1. Pd$_{14}$CrV (P4/mmm): r2SCAN vanadium electric field gradient (V$_{zz}$) -0.82 ×10²¹ V/m², (V$_{xx}$ − V$_{yy}$)/V$_{zz}$ at the V site 0.00, absolute value of eQV_zz/h at the vanadium nucleus 1.03 MHz, highest-frequency V NQR line 0.220 MHz, chromium electric field gradient (V$_{zz}$) 1.47 ×10²¹ V/m², (V$_{xx}$ − V$_{yy}$)/V$_{zz}$ at the Cr site 0.00